Computed values

| crystal | case | functional | Si–Si(leaving group) distance [angstrom] | magnitude of the imaginary vibrational frequency [cm⁻¹] | incipient Si–O bond length [angstrom] | bond angle between the attacking and departing groups [deg] |
|---|---|---|---|---|---|---|
| the first transition state in the aqueous cleavage of the Si-Si bond of SiH2(OH)-SiH3 (a cluster model of silicon) by water | 3 further explicit waters, in pure water, direct path with no adduct; at this point: Si-O forms, Si-Si breaks and H transfer | B3LYP-D4/C-PCM | 3.166 | 109 | 1.705 | 177 |
| first transition state in the aqueous oxidation of the Si-Si bond of Si(SiH3)F2-SiH3 (a cluster model of silicon) by H2O2 with F⁻ | 3 further explicit waters, etchant at 1 mol/L, its parts already together, multistep oxidation; at this point: Si-O forms and 2 H transfers | B3LYP-D4/C-PCM | 2.360 | 494 | 1.952 | 87 |